Computed values

a-InGaZnO₄ cooled at a rate of 270 × 10¹² K/s, In atom (bonded to 6 O at 2.05 to 2.50 Å), pristine structure from quench run 2
functional: r²SCAN with semicore states
remark: such values missed their lab check, which had only other elements; a learned potential made the glass
indium-115 quadrupolar coupling C_Q: 218 MHz